{"formula": "zinc-blende SiGe", "case": "P atom occupying a Si lattice site complexed with a Si-site vacancy, alloy with ordered site occupancy, spin-only moment 1 μ_B at charge state 0, 2 μ_B at charge state -1", "xc": "HISS", "remark": "the spin is unsure; the same atoms are lower as another defect; such values missed their lab check", "vertical emission energy for radiative capture of an electron by the defect in charge state 0 [eV]": 0.45, "E_abs for electron photoemission to the conduction band from q = -1 (vertical) [eV]": 0.81, "vertical luminescence energy for valence-band hole capture, initial defect charge -1 [eV]": 0.54, "vertical photoionization energy for hole emission from charge state 0 [eV]": 0.90}
{"formula": "alpha-Al2O3", "case": "As atom occupying an O lattice site, net spin moment: 1 μB for charge +2, 0 μB for charge +1", "xc": "HSE", "remark": "one charge is never the lowest (negative U); such energies were too low in their lab check", "vertical emission energy for radiative capture of an electron by the defect in charge state +2 [eV]": 3.63, "E_abs for electron photoemission to the conduction band from q = +1 (vertical) [eV]": 6.44, "vertical luminescence energy for valence-band hole capture, initial defect charge +1 [eV]": 1.67, "vertical photoionization energy for hole emission from charge state +2 [eV]": 4.48}